With DFT (r2SCAN), we obtain for tetragonal NbNiIr₂ (P4/mmm, No. 123) a V_zz(Ir) of 13.7 ×10²¹ V/m², an asymmetry parameter η of the Ir EFG tensor of 0.17, a magnitude of C_Q(Ir) of 270 MHz and a highest Ir NQR frequency of 135 MHz.